Compound	Space group	Theory	Average DOS within approximately ±0.2 eV of the Fermi level [states/eV per atom]	Mean carrier speed at the Fermi energy [10⁵ m/s]	Shear modulus (VRH average) [GPa]	Isotropic Young's modulus in the Voigt–Reuss–Hill (VRH) scheme [GPa]	Energy relative to the Pmmn phase [meV atom⁻¹]	Poisson's ratio νH in the Hill approximation
orthorhombic MoPt3	Pmmm	r2SCAN meta-GGA	0.666	5.693	131.9	343.0	27.36	0.300